DD-r²SCAN predicts that Va_As–B_Ga in zinc blende GaAs (overall spin moment 0 μB when the defect charge is +3, 1 μB when it is +2) (remark: one charge is never the lowest (negative U)) has a transition level above valence band (+3/+2) of 0.28 eV and a transition level below conduction band (+3/+2) of 1.07 eV.